Calculated properties

- ordered Sn0.1875Si0.8125 in Pm, P substituting for Si (P_Si) (site 4 of 13), 1 in every 26 substituted: r²SCAN+SOC theoretical gap between filled and empty levels 0.000 eV
- chalcopyrite CdSiAs2 in I-42d, Re substituting for Si, 1 in 8: DFT-HSE06 theoretical gap between filled and empty levels 0.357 eV
- ordered InSe0.75S0.25, neutral vacant In site (Va_In) (site 3 of 8) in a sheet, 32 atoms per supercell: DFT-HSE06 theoretical gap between filled and empty levels 0.000 eV
- Al7As5Sb2 in R3m, neutral As vacancy (site 3 of 5), 42-atom cell: DFT-HSE06 theoretical gap between filled and empty levels 0.000 eV, net spin moment of the cell 1 μB, largest spin moment on one atom 0.085 μB
- Ga6Al2AsSb7 in P3m1, neutral vacant Ga site (Va_Ga) (site 5 of 6), 48 atoms per supercell: HSE12s (remark: doubtful: a hybrid seldom loses a moment, so this one has probably kept a false state from its start) theoretical gap between filled and empty levels 0.000 eV, net spin moment of the cell 0.000 μB, largest spin moment on one atom 0.328 μB
- Ta3Al2C in P4_132, Be substituting for Al (Be_Al), 12.5% Be substitution: r²SCAN+rVV10 theoretical gap between filled and empty levels 0.000 eV
- CaCuAs in P63/mmc: DFT (LDA) theoretical gap between filled and empty levels 0.000 eV
- GaAl2P2As in I-4m2, Pb substituting for Al (Pb_Al), 5.56% Pb substitution: DFT-HSE06 theoretical gap between filled and empty levels 0.000 eV